Calculated properties

Task: estimate the PBEsol result for a Cl-for-F substitution (2-fold site) in Ag1 F6 Na1 Tl2 in No. 146 (1 in every 18 substituted).
Answer: substitution energy 1.37 eV

Task: estimate the r2SCAN result for a (100)-oriented surface of As1 Pd3 Se1 in No. 12 (15.3 Å thick film).
Answer: density of states within about 0.2 eV of the Fermi level 0.499 states/eV per atom

Task: estimate the PBEsol result for the (0001) surface of Cs2ThI6 in P-3m1 (20.5 Å film).
Answer: calculated smallest direct gap 3.081 eV

Q: What does HSE06 give for a (010)-oriented surface of Li2 Nb1 O3 in No. 12 (8.8 Å thick film)?
A: The calculated band gap is 2.39 eV.

Task: estimate the PBEsol result for a neutral In vacancy in In2Ga2PSb3 in R-3m (32-atom cell).
Answer: density of states within about 0.4 eV of the Fermi level 0.470 states/eV per atom

Task: estimate the BEEF-vdW result for Sr substituting for La (next to 2 S, 1 Sn and 3 Te) in La6Sn2Te3S in P-1 (1 in 18).
Answer: density of states within about 0.4 eV of the Fermi level 0.501 states/eV per atom

Task: estimate the HSE06 result for a Pb-for-In substitution (next to 1 As and 3 P) in As5 Ga4 In2 P1 in No. 156 (1 in every 8 substituted) (remark: doubtful: it includes the strain energy of another functional's geometry).
Answer: substitution energy 1.81 eV

Q: What does PBEsol give for Pu2SbP in P4/mmm?
A: The density is 10.37 g/cm³, the mean distance to the nearest neighbour is 2.949 Å, the mean distance from Sb to its 6 nearest neighbours is 2.949 Å and the mean distance from P to its 6 nearest neighbours is 2.949 Å.